DFT results

Task: estimate the PBEsol (partly with r2SCAN force constants) + T-matrix result for a W-on-C substitution in 4H-silicon carbide (4H phase, hexagonal carbon site, charge state 0, W displaced on relaxation as in a vacancy-interstitial pair) (remark: not checked against measurements; from a small supercell, whose images affect the defect strongly).
Answer: lowest resonant phonon-scattering frequency (sharp or broad, from the scattering phase shifts) 3.6 THz

Task: estimate the PBEsol (partly with r2SCAN force constants) + T-matrix result for a Cd substitutional in germanium (Ge) (q = -2) (remark: not checked against measurements; the host's gap nearly or wholly closes in this functional; sensitive to a small gap between the defect's levels).
Answer: lowest resonant phonon-scattering frequency (sharp or broad, from the scattering phase shifts) 1.5 THz

Task: estimate the HSE06 (partly with r2SCAN force constants) + T-matrix result for a Ru-on-Al substitution in aluminum nitride (AlN) (q = -2, 3 unpaired spins) (remark: not checked against measurements; the defect's scattering is probably a little low; a charged defect's resonance can depend on the cell's size; leaves out scattering by the defect's spin or reorientation).
Answer: lowest resonant phonon-scattering frequency (sharp or broad, from the scattering phase shifts) 2.8 THz

Q: What does PBEsol (partly with r2SCAN force constants) + T-matrix give for Fe on B's site in cubic BAs in F-43m (charge +1) (remark: not checked against measurements; from a small supercell, whose images affect the defect strongly)?
A: The lowest resonant phonon-scattering frequency (sharp or broad, from the scattering phase shifts) is 3.5 THz.

Task: estimate the r2SCAN + T-matrix result for Fe at an interstitial site in alpha-gallium(III) oxide (q = +2, 4 unpaired spins) (remark: not checked against measurements; the defect's scattering is probably a little low; a charged defect's resonance can depend on the cell's size; leaves out scattering by the defect's spin or reorientation).
Answer: lowest resonant phonon-scattering frequency (sharp or broad, from the scattering phase shifts) 2.7 THz

Q: What does PBEsol (partly with r2SCAN force constants) + T-matrix give for interstitial P in BN in F-43m (charge +1) (remark: not checked against measurements; the defect's scattering is probably a little low; a charged defect's resonance can depend on the cell's size)?
A: The lowest resonant phonon-scattering frequency (sharp or broad, from the scattering phase shifts) is 5.8 THz.

Q: What does r2SCAN + T-matrix give for a Cu-on-Mg substitution in magnesia (MgO) (q = -1) (remark: not checked against measurements; the defect's scattering is probably a little low; a charged defect's resonance can depend on the cell's size)?
A: The lowest resonant phonon-scattering frequency (sharp or broad, from the scattering phase shifts) is 3.2 THz.

Q: What does r2SCAN + T-matrix give for a Mo-on-Zn substitution in zinc(II) oxide (ZnO) (q = +2, 2 unpaired spins) (remark: not checked against measurements; the defect's scattering is probably a little low; a charged defect's resonance can depend on the cell's size; leaves out scattering by the defect's spin or reorientation; rough, as an atom is too loosely held to be harmonic; its structure depends on the supercell's size)?
A: The lowest resonant phonon-scattering frequency (sharp or broad, from the scattering phase shifts) is 1.3 THz.